Calculated properties

crystal	case	theory	remark	result
p(2×2) asymmetric-dimer reconstruction of clean Ge(100)	C atom (bonded to 2 O and C, and to Ge of the surface) of intact adsorbed CF3COOH, adsorbed at an areal density of 0.78/nm²	r2SCAN ΔSCF on r2SCAN+rVV10 geometries	not checked against measurements	C 1s XPS chemical shift referenced to the C atom bonded to C and 2 O in the free CF₃COOH molecule -4.85 eV; ΔBE_initial-state(C 1s) vs. C bonded to 2 O and C in CF₃COOH(g) -1.27 eV; ΔBE_final-state(C 1s) vs. C bonded to 2 O and C in CF₃COOH(g) -3.58 eV
β-Si₃N₄(0001) slab terminated by 6.0 NH₂ and 6.0 NH per square nanometer of surface	C atom (in a molecule with no bond to the surface; bonded to N and 2 C; C-N 1.35 Å, C-C 1.39 to 1.41 Å) of intact adsorbed benzotriazole, adsorbed at an areal density of 0.67/nm²	r2SCAN ΔSCF on r2SCAN+rVV10 geometries	not checked against measurements	core-level C 1s binding-energy shift (relative to C bonded to N and 2 C in gaseous benzotriazole, 1.36, 1.39 and 1.41 Å from its heavy neighbours) -1.77 eV; initial-state part of the C 1s shift (relative to C bonded to N and 2 C in gaseous benzotriazole, 1.36, 1.39 and 1.41 Å from its heavy neighbours) -0.87 eV; final-state (screening) part of the C 1s shift (relative to C bonded to N and 2 C in gaseous benzotriazole, 1.36, 1.39 and 1.41 Å from its heavy neighbours) -0.90 eV
AlN(0001) with 3/4 ML of F (1 ML = one per top-layer Al atom)	C atom (in C2H6Ga; bonded to 3 H and Ga) of reacted GaMe3 (split into C2H6Ga (on Al and F) and CH3 (on Al)), adsorbed at an areal density of 1.00/nm²	r2SCAN ΔSCF on r2SCAN+rVV10 geometries	not checked against measurements; the slab has an unscreened polarization field; other products may be lower	C 1s core-electron binding energy shift (ΔCEBE) from C attached to 3 H and one Ga in gaseous Me3Ga 0.34 eV; ΔE_i of the C 1s level w.r.t. C bonded to 3 H and Ga in gaseous GaMe3 1.19 eV; screening (final-state) component of the C 1s XPS shift relative to C bonded to 3 H and Ga in free Ga(CH3)3 molecules -0.85 eV
bare (0001)-oriented cobalt surface	C atom (bonded to H, 2 C and Mo; C-C 1.40 to 1.42 Å, C-Mo 2.35 Å; one of 6 alike) of intact adsorbed Mo(C6H6)2, adsorbed at an areal density of 1.19/nm²	PBEsol ΔSCF on r2SCAN+rVV10 geometries	not checked against measurements; partly dissociated, with a bond stretched by over 18%	core-level C 1s binding-energy shift (relative to C bonded to H, 2 C and Mo in gaseous Mo(C6H6)2, after adding the adsorbate-free surface's work function) -0.25 eV
bare Ir(111)	C atom (in C2H6N; bonded to 3 H and N; one of 2 alike) of the adsorbed product of the step Ti(NMe2)4 → Ti(NMe2)3* + NMe2*, coverage 0.98 per nm²	r2SCAN ΔSCF on r2SCAN+rVV10 geometries	not checked against measurements; the product may have lower forms	core-level C 1s binding-energy shift (relative to C bonded to 3 H and N in gaseous Ti(NMe2)4, a mean over 8 such atoms, after adding the adsorbate-free surface's work function) -0.21 eV; initial-state part of the C 1s shift (relative to C bonded to 3 H and N in gaseous Ti(NMe2)4, a mean over 8 such atoms, after adding the adsorbate-free surface's work function) 2.21 eV; final-state (screening) part of the C 1s shift (relative to C bonded to 3 H and N in gaseous Ti(NMe2)4, a mean over 8 such atoms, after adding the adsorbate-free surface's work function) -2.42 eV
clean (001) face of TiSi₂ in the C54 structure	C atom (in C2H6Al; bonded to 3 H and Al, and to Ti of the surface) of reacted AlHMe2 (split into C2H6Al (on Si and Ti) and H (on Si and Ti)), adsorbed at an areal density of 0.64/nm²	r2SCAN ΔSCF on r2SCAN+rVV10 geometries	not checked against measurements; the thin slab distorts; the surface is metastable, as it has a lower form; other products may be lower	core-level C 1s binding-energy shift (relative to C bonded to 3 H and Al in gaseous AlHMe2, after adding the adsorbate-free surface's work function) -1.59 eV; initial-state part of the C 1s shift (relative to C bonded to 3 H and Al in gaseous AlHMe2, after adding the adsorbate-free surface's work function) 1.00 eV; final-state (screening) part of the C 1s shift (relative to C bonded to 3 H and Al in gaseous AlHMe2, after adding the adsorbate-free surface's work function) -2.59 eV
amorphous HfO₂ surface at a coverage of 6.7 OH per nm²	C atom (bonded to 3 H and Si; one of 3 alike) of intact adsorbed SiMe3F, adsorbed at an areal density of 0.84/nm²	PBEsol ΔSCF on r2SCAN+rVV10 geometries	not checked against measurements; one small patch, and a learned potential made the glass	core-level C 1s binding-energy shift (relative to C bonded to 3 H and Si in gaseous SiMe3F) -0.92 eV
bare TiO₂ anatase (101) surface	C atom (in C9H21O3Ti; bonded to H, O and 2 C; C-O 1.45 Å, C-C 1.51 to 1.52 Å; one of 2 alike) of the adsorbed product of the step Ti(OiPr)4 → Ti(OiPr)3* + OiPr*, adsorbed at an areal density of 0.86/nm²	r2SCAN ΔSCF on r2SCAN+rVV10 geometries	not checked against measurements; the product may have lower forms	core-level C 1s binding-energy shift (relative to C bonded to H, O and 2 C in gaseous Ti(OiPr)4) 0.20 eV; initial-state part of the C 1s shift (relative to C bonded to H, O and 2 C in gaseous Ti(OiPr)4) 1.35 eV; final-state (screening) part of the C 1s shift (relative to C bonded to H, O and 2 C in gaseous Ti(OiPr)4) -1.15 eV
bare Pt(111)	C atom (in C12H9Co2O6; bonded to 2 C, and to 2 Pt of the surface) of reacted dicobalt hexacarbonyl tert-butylacetylene (split into C12H9Co2O6 (on Pt) and H (on Pt)), coverage 0.94 per nm²	RPBE ΔSCF on r2SCAN+rVV10 geometries	not checked against measurements; other products may be lower	core-level C 1s binding-energy shift (relative to C bonded to 2 C and 2 Co in gaseous CCTBA, after adding the adsorbate-free surface's work function) -0.76 eV
c-boron nitride	complex of carbon incorporated on the boron sublattice and interstitial hydrogen, charge -2, atom: C with 1 H at 1.03 Å, 2 N at 1.47 Å and 1 B at 1.59 Å, part of the defect	PBEsol ΔSCF on r2SCAN geometries	such values missed their lab check	C 1s XPS chemical shift vs. C on the N site (q = -1) 2.04 eV
Ru(0001), with a full layer of H in fcc hollows	C atom (in C9H24NO3Si, which has no bond to the surface; bonded to 3 H and C; one of 3 alike) of reacted (3-aminopropyl)triethoxysilane (turned into C9H24NO3Si (with H from the slab, with no bond to the surface)), coverage 0.63 per nm²	RPBE ΔSCF on r2SCAN+rVV10 geometries	not checked against measurements; other products may be lower; the hole is probably overscreened in this small cell	core-level C 1s binding-energy shift (relative to C bonded to 3 H and C in gaseous APTES, after adding the adsorbate-free surface's work function) -0.07 eV
SnO₂(110) (rutile), hydroxylated, with 4.7 terminal OH/nm² and 4.7 bridging OH/nm²	C atom (in C4H10Ga; bonded to 2 H, C and Ga; one of 2 alike) of the adsorbed product of the step O-H* + GaEt3 → O-GaEt2* + C2H6, adsorbed at an areal density of 0.78/nm²	HSE06 ΔSCF on r2SCAN+rVV10 geometries	not checked against measurements; the product may have lower forms	ΔE_B(C 1s) vs. C bonded to 2 H, C and Ga in the free GaEt3 molecule -0.82 eV
4H-SiC/SiO₂ heterostructure formed on the polar faces	C atom (bonded to 3 Si at 1.86 to 1.95 Å and 1 P at 1.89 Å; bonded to the added P; 1.4 Å into the 4H-SiC from the interface at the Si face (0001) of 4H-SiC) at a Si dangling bond (backed by three C) with P in place of the Si (charge 0; 0.6 Å into the 4H-SiC from the interface at the Si face (0001) of 4H-SiC) in a stack	HSE06 ΔSCF	atoms' shifts narrowly missed their lab check; one small model of the interface	shift in the carbon 1s core-electron binding energy from its mean inside the pristine 4H-SiC 0.50 eV
hydroxylated monoclinic ZrO2(-111), with 4.5 bridging OH per nm²	C atom (in C6H4N3; bonded to N and 2 C; one of 2 alike) of reacted benzotriazole (split into C6H4N3 (on Zr) and H (on O)), coverage 0.75 per nm²	r2SCAN ΔSCF on r2SCAN+rVV10 geometries	not checked against measurements; other products may be lower	core-level C 1s binding-energy shift (relative to C bonded to N and 2 C in gaseous benzotriazole, a mean over 2 such atoms) -1.28 eV; initial-state part of the C 1s shift (relative to C bonded to N and 2 C in gaseous benzotriazole, a mean over 2 such atoms) -0.11 eV; final-state (screening) part of the C 1s shift (relative to C bonded to N and 2 C in gaseous benzotriazole, a mean over 2 such atoms) -1.17 eV
bare (110)-oriented molybdenum surface	C atom (in CH3Al; bonded to 3 H and Al) of reacted AlMeCl2 (split into CH3Al (on Mo) and 2 × Cl (on Mo)), adsorbed at an areal density of 0.89/nm²	PBEsol ΔSCF on r2SCAN+rVV10 geometries	not checked against measurements; other products may be lower; a charge-transfer final state, so the main line may lie higher	core-level C 1s binding-energy shift (relative to C bonded to 3 H and Al in gaseous AlMeCl2, after adding the adsorbate-free surface's work function) -2.26 eV
hydroxylated wz-ZnO(0001) (5.6 μ-OH nm⁻²)	C atom (bonded to 2 H, C and S) of intact adsorbed EtSH, adsorbed at an areal density of 0.92/nm²	r2SCAN ΔSCF on r2SCAN+rVV10 geometries	not checked against measurements; the slab has an unscreened polarization field; at best metastable, as a reacted form is lower; a bond of the surface opens	C 1s XPS binding-energy shift relative to C bonded to 2 H, C and S in gas-phase C2H5SH -2.12 eV; initial-state part of the C 1s shift (relative to C bonded to 2 H, C and S in gaseous EtSH) -0.64 eV; final-state (screening) part of the C 1s shift (relative to C bonded to 2 H, C and S in gaseous EtSH) -1.48 eV